We ran LAK with a full core hole on r²SCAN geometries on an O atom (neighbours Ga at 1.85 Å (which has 4 O), Ga at 1.89 Å (4 O), Zn at 1.91 Å (3 O)) in low-density a-InGaZnO₄ (ρ = 4.75 g/cm³) (non-defective cell, melt-quench realization 2, spectrum broadened by 1 eV, photon energies calibrated using the experimental ZnO peak) (remark: such values missed their lab check; a learned potential made the glass) and found that its O K-edge onset energy (σ = 0.25 Mb) is 532.75 eV, its O K-edge XAS centroid (528–548 eV) is 538.30 eV, its X-ray absorption peak energy E_p (O K edge, 1st of 2 peaks) is 534.2 eV and its energy of the 2nd of 2 peaks in the O K-edge XANES is 540.9 eV.